Task: estimate the B3PW91 result for K2HfHF5 (Amm2).
Answer: onset energy of strong light absorption (abs. coeff. 10/μm) 7.144 eV, optical reflectivity at a wavelength of 589 nm 4.811 %, optical constant n at 589 nm 1.562, extinction coefficient κ (λ = 589 nm) 0.000, optical constant n at 193 nm 1.779 and extinction coefficient κ (λ = 193 nm) 0.000

Q: What does r2SCAN give for MgZn₇S₇Se (P3m1) (on the lattice of CdZn7S7Se)?
A: The onset energy of strong light absorption (abs. coeff. 10/μm) is 3.964 eV, the optical reflectivity at a wavelength of 589 nm is 18.06 %, the optical constant n at 589 nm is 2.478, the extinction coefficient κ (λ = 589 nm) is 0.001, the optical constant n at 193 nm is 2.961 and the extinction coefficient κ (λ = 193 nm) is 2.031.

Task: estimate the PBEsol result for ferrous sulfate (FeSO₄) (C2/c).
Answer: onset energy of strong light absorption (abs. coeff. 10/μm) 3.281 eV, optical reflectivity at a wavelength of 589 nm 7.847 %, optical constant n at 589 nm 1.775, extinction coefficient κ (λ = 589 nm) 0.059, optical constant n at 193 nm 1.932 and extinction coefficient κ (λ = 193 nm) 0.329

Q: What does PBEsol give for Ag4TeSeS6 (P1)?
A: The onset energy of strong light absorption (abs. coeff. 10/μm) is 1.429 eV, the optical reflectivity at a wavelength of 589 nm is 37.72 %, the optical constant n at 589 nm is 3.666, the extinction coefficient κ (λ = 589 nm) is 1.331, the optical constant n at 193 nm is 2.064 and the extinction coefficient κ (λ = 193 nm) is 1.743.

Q: What does HSE06 give for Cs₂GeClBr₃ (Immm)?
A: The onset energy of strong light absorption (abs. coeff. 10/μm) is 2.325 eV, the optical constant n at 589 nm is 2.384, the optical constant n at 193 nm is 1.452 and the extinction coefficient κ (λ = 193 nm) is 0.674.

Q: What does HSE06 give for BaZn₂As₂ (P3̄m1) (+2% biaxial strain in the (0001) plane, other dimensions held)?
A: The onset energy of strong light absorption (abs. coeff. 10/μm) is 1.848 eV, the optical reflectivity at a wavelength of 589 nm is 40.93 %, the optical constant n at 589 nm is 4.298, the extinction coefficient κ (λ = 589 nm) is 1.017, the optical constant n at 193 nm is 1.290 and the extinction coefficient κ (λ = 193 nm) is 2.346.

Q: What does EV93 give for Ca₃CdO₄ (Pmmm)?
A: The onset energy of strong light absorption (abs. coeff. 10/μm) is 4.033 eV, the optical reflectivity at a wavelength of 589 nm is 12.19 %, the optical constant n at 589 nm is 2.073, the extinction coefficient κ (λ = 589 nm) is 0.000, the optical constant n at 193 nm is 2.127 and the extinction coefficient κ (λ = 193 nm) is 0.790.

Task: estimate the PBEsol result for BaMgNH (P6₃mc).
Answer: onset energy of strong light absorption (abs. coeff. 10/μm) 2.103 eV, optical reflectivity at a wavelength of 589 nm 33.69 %, optical constant n at 589 nm 3.702, extinction coefficient κ (λ = 589 nm) 0.474, optical constant n at 193 nm 2.036 and extinction coefficient κ (λ = 193 nm) 1.233

Task: estimate the r2SCAN result for silver aluminum selenide (AgAlSe₂) (P4̄m2) (-3% biaxial strain in the (001) plane).
Answer: onset energy of strong light absorption (abs. coeff. 10/μm) 3.296 eV, optical reflectivity at a wavelength of 589 nm 21.30 %, optical constant n at 589 nm 2.708, extinction coefficient κ (λ = 589 nm) 0.120, optical constant n at 193 nm 2.409 and extinction coefficient κ (λ = 193 nm) 1.827
As measured, unstrained AgAlSe2 (chalcopyrite, I-42d) has a refractive index of 2.47.

Q: What does HSE06 give for Ba₂ScBiSn₂O₉ (Cmmm)?
A: The onset energy of strong light absorption (abs. coeff. 10/μm) is 4.139 eV, the optical reflectivity at a wavelength of 589 nm is 14.62 %, the optical constant n at 589 nm is 2.238, the extinction coefficient κ (λ = 589 nm) is 0.000, the optical constant n at 193 nm is 1.952 and the extinction coefficient κ (λ = 193 nm) is 1.115.

Task: estimate the TASK result for Al₈As₇Sb (R3).
Answer: onset energy of strong light absorption (abs. coeff. 10/μm) 2.619 eV, optical reflectivity at a wavelength of 589 nm 31.08 %, optical constant n at 589 nm 3.518, extinction coefficient κ (λ = 589 nm) 0.073, optical constant n at 193 nm 1.547 and extinction coefficient κ (λ = 193 nm) 2.947

Task: estimate the r2SCAN result for Ag₂HgGeS₂Te₂ (Aem2).
Answer: onset energy of strong light absorption (abs. coeff. 10/μm) 1.566 eV, optical reflectivity at a wavelength of 589 nm 29.09 %, optical constant n at 589 nm 2.890, optical constant n at 193 nm 1.760 and extinction coefficient κ (λ = 193 nm) 1.943

Q: What does r2SCAN give for stannite silver zinc tin sulfide?
A: The onset energy of strong light absorption (abs. coeff. 10/μm) is 2.410 eV, the optical reflectivity at a wavelength of 589 nm is 21.46 %, the optical constant n at 589 nm is 2.661, the extinction coefficient κ (λ = 589 nm) is 0.385, the optical constant n at 193 nm is 2.579 and the extinction coefficient κ (λ = 193 nm) is 1.675.

Q: What does HSE06 give for Al₄B₂N₂As₃P (P1) (at 5 GPa)?
A: The onset energy of strong light absorption (abs. coeff. 10/μm) is 3.221 eV, the optical reflectivity at a wavelength of 589 nm is 25.24 %, the optical constant n at 589 nm is 3.018, the extinction coefficient κ (λ = 589 nm) is 0.042, the optical constant n at 193 nm is 2.923 and the extinction coefficient κ (λ = 193 nm) is 2.551.

Q: What does r2SCAN give for K₂CuAgHf₂S₆ (Amm2)?
A: The onset energy of strong light absorption (abs. coeff. 10/μm) is 2.558 eV, the optical reflectivity at a wavelength of 589 nm is 25.69 %, the optical constant n at 589 nm is 3.050, the extinction coefficient κ (λ = 589 nm) is 0.128, the optical constant n at 193 nm is 2.347 and the extinction coefficient κ (λ = 193 nm) is 1.483.

Task: estimate the CAM-B3LYP result for Sn3PbO8 (Pm).
Answer: onset energy of strong light absorption (abs. coeff. 10/μm) 5.707 eV, optical reflectivity at a wavelength of 589 nm 9.762 %, optical constant n at 589 nm 1.909, extinction coefficient κ (λ = 589 nm) 0.000, optical constant n at 193 nm 2.262 and extinction coefficient κ (λ = 193 nm) 0.373

Task: estimate the HSE06 result for Mg₄ZnHgAs₄ (P3m1) (-1.5% uniaxial strain along [0001]).
Answer: onset energy of strong light absorption (abs. coeff. 10/μm) 2.019 eV, optical reflectivity at a wavelength of 589 nm 38.83 %, optical constant n at 589 nm 4.209, extinction coefficient κ (λ = 589 nm) 0.625, optical constant n at 193 nm 1.334 and extinction coefficient κ (λ = 193 nm) 2.628

Q: What does TASK give for PtN2O2 (R-3m)?
A: The onset energy of strong light absorption (abs. coeff. 10/μm) is 2.763 eV, the optical reflectivity at a wavelength of 589 nm is 17.88 %, the optical constant n at 589 nm is 2.465, the extinction coefficient κ (λ = 589 nm) is 0.000, the optical constant n at 193 nm is 1.123 and the extinction coefficient κ (λ = 193 nm) is 0.604.

Q: What does rev-vdW-DF2 give for Hf₂SnS₄Se₂ (P3m1) (-0.75% biaxial strain in the (0001) plane)?
A: The onset energy of strong light absorption (abs. coeff. 10/μm) is 1.695 eV, the optical reflectivity at a wavelength of 589 nm is 40.14 %, the optical constant n at 589 nm is 3.912, the extinction coefficient κ (λ = 589 nm) is 1.419, the optical constant n at 193 nm is 2.011 and the extinction coefficient κ (λ = 193 nm) is 2.515.

Q: What does GW (G₀W₀@r²SCAN) give for gallium dibromide (GaBr₂) (C2/m) (at 3 GPa)?
A: The onset energy of strong light absorption (abs. coeff. 10/μm) is 4.829 eV, the optical reflectivity at a wavelength of 589 nm is 12.13 %, the optical constant n at 589 nm is 2.069, the extinction coefficient κ (λ = 589 nm) is 0.000, the optical constant n at 193 nm is 2.350 and the extinction coefficient κ (λ = 193 nm) is 0.785.

Q: What does TASK give for MgCdZnSe₃ (P6₃mc) (at 6 GPa)?
A: The onset energy of strong light absorption (abs. coeff. 10/μm) is 4.221 eV, the optical reflectivity at a wavelength of 589 nm is 14.61 %, the optical constant n at 589 nm is 2.237, the extinction coefficient κ (λ = 589 nm) is 0.000, the optical constant n at 193 nm is 2.604 and the extinction coefficient κ (λ = 193 nm) is 1.198.

Q: What does PBEsol give for MgZnBiSbN₄ (Pc) (-1% biaxial strain in the (001) plane)?
A: The onset energy of strong light absorption (abs. coeff. 10/μm) is 1.619 eV, the optical reflectivity at a wavelength of 589 nm is 33.16 %, the optical constant n at 589 nm is 2.980, the extinction coefficient κ (λ = 589 nm) is 1.411, the optical constant n at 193 nm is 2.103 and the extinction coefficient κ (λ = 193 nm) is 1.655.

Q: What does mBEEF give for KAlSiO4 (I-4) (-0.5% biaxial strain in the (001) plane)?
A: The onset energy of strong light absorption (abs. coeff. 10/μm) is 7.363 eV, the optical reflectivity at a wavelength of 589 nm is 4.042 %, the optical constant n at 589 nm is 1.503, the extinction coefficient κ (λ = 589 nm) is 0.000, the optical constant n at 193 nm is 1.679 and the extinction coefficient κ (λ = 193 nm) is 0.004.
As measured, unstrained KAlSiO4 (kaliophilite) has a refractive index of 1.532 (at 589 nm, single tabulated index).

Q: What does r2SCAN give for K₄NaLiB₂P₄ (Cm) (at 3 GPa)?
A: The onset energy of strong light absorption (abs. coeff. 10/μm) is 2.634 eV, the optical reflectivity at a wavelength of 589 nm is 21.29 %, the optical constant n at 589 nm is 2.714, the extinction coefficient κ (λ = 589 nm) is 0.000, the optical constant n at 193 nm is 1.835 and the extinction coefficient κ (λ = 193 nm) is 1.198.

Task: estimate the evGW0@r²SCAN result for MgGa₂SnO₆ (P3̄m1).
Answer: onset energy of strong light absorption (abs. coeff. 10/μm) 5.761 eV, optical reflectivity at a wavelength of 589 nm 8.215 %, optical constant n at 589 nm 1.804, extinction coefficient κ (λ = 589 nm) 0.000, optical constant n at 193 nm 1.957 and extinction coefficient κ (λ = 193 nm) 0.193

Task: estimate the r²SCAN+rVV10 result for MnCdS₂ (P4̄m2) (remark: not the ground state).
Answer: onset energy of strong light absorption (abs. coeff. 10/μm) 3.030 eV, optical reflectivity at a wavelength of 589 nm 23.27 %, optical constant n at 589 nm 2.862, extinction coefficient κ (λ = 589 nm) 0.053, optical constant n at 193 nm 2.240 and extinction coefficient κ (λ = 193 nm) 1.594

Task: estimate the PBEsol result for chalcopyrite magnesium silicon arsenide (+0.75% shear strain between [100] and [001]).
Answer: onset energy of strong light absorption (abs. coeff. 10/μm) 2.153 eV, optical reflectivity at a wavelength of 589 nm 40.54 %, optical constant n at 589 nm 4.479, extinction coefficient κ (λ = 589 nm) 0.338, optical constant n at 193 nm 1.268 and extinction coefficient κ (λ = 193 nm) 2.527

Task: estimate the PBEsol result for SiO2 (P6322) (-1.6% uniaxial strain along [11-20]).
Answer: onset energy of strong light absorption (abs. coeff. 10/μm) 7.712 eV, optical reflectivity at a wavelength of 589 nm 4.093 %, optical constant n at 589 nm 1.507, extinction coefficient κ (λ = 589 nm) 0.000, optical constant n at 193 nm 1.681 and extinction coefficient κ (λ = 193 nm) 0.003
When unstrained SiO2 (quartz, P3121) is measured, the refractive index is 1.55 (visible range).

Q: What does ωB97X give for YScCO (P6₃mc)?
A: The onset energy of strong light absorption (abs. coeff. 10/μm) is 6.784 eV, the optical reflectivity at a wavelength of 589 nm is 13.17 %, the optical constant n at 589 nm is 2.139, the extinction coefficient κ (λ = 589 nm) is 0.000, the optical constant n at 193 nm is 2.760 and the extinction coefficient κ (λ = 193 nm) is 0.000.

Q: What does PBEsol give for AlHf₂NbO₈ (I4̄m2) (-2.4% biaxial strain in the (001) plane)?
A: The onset energy of strong light absorption (abs. coeff. 10/μm) is 4.052 eV, the optical reflectivity at a wavelength of 589 nm is 14.40 %, the optical constant n at 589 nm is 2.223, the extinction coefficient κ (λ = 589 nm) is 0.000, the optical constant n at 193 nm is 2.513 and the extinction coefficient κ (λ = 193 nm) is 1.016.

Q: What does evGW0@r²SCAN give for Ti₄Co₃IrP₄ (P4̄3m) (on the lattice of Ti4Co3IrAs4)?
A: The onset energy of strong light absorption (abs. coeff. 10/μm) is 2.675 eV, the optical reflectivity at a wavelength of 589 nm is 41.68 %, the optical constant n at 589 nm is 4.643, the extinction coefficient κ (λ = 589 nm) is 0.002, the optical constant n at 193 nm is 2.063 and the extinction coefficient κ (λ = 193 nm) is 2.178.

Q: What does r²SCAN+D3(BJ) give for MoS2 (P-6m2)?
A: The onset energy of strong light absorption (abs. coeff. 10/μm) is 1.952 eV, the optical reflectivity at a wavelength of 589 nm is 39.62 %, the optical constant n at 589 nm is 4.297, the optical constant n at 193 nm is 1.675 and the extinction coefficient κ (λ = 193 nm) is 2.553.
When MoS2 (molybdenite, P63/mmc) is measured, the refractive index is 4.7 (at 589.3 nm).